DFT results

tetragonal INdO in No. 129, on the lattice of NdOAt by LDA+U => near-Fermi-level density of states (DOS, window half-width ≈ 0.2 eV) 1.254 states/eV per atom, electron spin polarization in an energy window around EF 99.94 %, largest atomic spin magnetic moment 2.941 Bohr magnetons
Mn2TaS4 in C2/m by SevenNet-0 (machine-learned potential) => wavenumber of the lowest-lying optical phonon at the Brillouin zone centre (negative if imaginary) 80.82 cm^-1